DFT results

DFT-PBE predicts that Sb-site Si (site 3 of 3) in Al6PAs2Sb3 (P3m1) (1 in 12) has an energy of substitution of 0.64 eV. DFT (LDA) gives HInO2(100) surface (Pmn21) (11.7 Å film) a conduction band minimum below the vacuum level of 5.32 eV.